Al3InO6 (space group R-3), R-3 order with 50% unlike pairs
functional: LDA
remark: doubtful: it includes the strain energy of another functional's geometry
relative energy vs. the R3 ordering with 50% heteroatomic pairs: 29.50 meV/atom

AlIn3O6 (space group R-3), R3 order with 12% unlike pairs
functional: RPBE
remark: doubtful: it includes the strain energy of another functional's geometry
relative energy vs. the R3 ordering with 50% heteroatomic pairs: 17.76 meV/atom

O6Sb2Sn (space group R3), R3 order with 80% unlike pairs
functional: SevenNet-0 (machine-learned potential)
relative energy vs. the R3 ordering with 50% heteroatomic pairs: -0.249 meV/atom

LaO6Y3 (space group R32), R3 order with 38% unlike pairs
functional: MACE-MPA-0 (machine-learned potential)
relative energy vs. the R3 ordering with 50% heteroatomic pairs: 4.106 meV/atom